First-principles data

Calculations on InBAsSb (space group R3m, no. 160) with PET-OMat-S (machine-learned potential) yield an elastic constant C11 of 115.3 GPa, an elastic constant C12 of 37.58 GPa, an elastic constant C13 of 31.71 GPa, an elastic constant C33 of 17.78 GPa and an elastic constant C44 of -14.34 GPa.
Calculations on Na6CS (space group P-6m2) with PET-OMat-S (machine-learned potential) yield an elastic constant C11 of 17.97 GPa, an elastic constant C12 of 33.19 GPa, an elastic constant C13 of 10.03 GPa, an elastic constant C33 of 43.65 GPa and an elastic constant C44 of 7.05 GPa.
Calculations on NaBS2 (space group R3m, no. 160) with PET-OMAD-S (machine-learned potential) yield an elastic constant C11 of 23.08 GPa, an elastic constant C12 of 96.30 GPa, an elastic constant C13 of 23.66 GPa, an elastic constant C33 of 133.2 GPa and an elastic constant C44 of -45.57 GPa.
Calculations on Na2CaH2Cl2 (space group P4/mmm, no. 123) with PBE+D3(BJ) (remark: doubtful: the cell is unstable against strain in DFT) yield an elastic constant C11 of 56.56 GPa, an elastic constant C12 of 7.31 GPa, an elastic constant C13 of 0.17 GPa, an elastic constant C33 of 17.57 GPa and an elastic constant C44 of -7.11 GPa.
Calculations on CoPt (space group Pm-3m) with GGA-PBEsol (remark: doubtful: the cell is unstable against strain in DFT) yield an elastic constant C11 of 130.4 GPa, an elastic constant C12 of 298.9 GPa and an elastic constant C44 of 143.5 GPa.
With GGA-PBEsol, we obtain for KLiTaNbO6 (space group R3, no. 146) (remark: doubtful: the cell is unstable against strain in DFT) an elastic constant C11 of 142.6 GPa, an elastic constant C12 of 15.59 GPa, an elastic constant C13 of 21.48 GPa, an elastic constant C33 of 188.2 GPa and an elastic constant C44 of -62.67 GPa.
Calculations on AgHgH3 (space group Pm-3m, no. 221) with PET-MAD-S 1.6 (machine-learned potential) yield an elastic constant C11 of 48.87 GPa, an elastic constant C12 of 67.50 GPa and an elastic constant C44 of -16.88 GPa.
Calculations on FeCu2 (space group Fm-3m, no. 225) with PET-OMat-S (machine-learned potential) yield an elastic constant C11 of 98.70 GPa, an elastic constant C12 of 104.9 GPa and an elastic constant C44 of -9.26 GPa.